{"formula": "UFe5Si3", "sg": "P4/mmm, No. 123", "xc": "r2SCAN", "cohesive energy [eV/atom]": 5.06}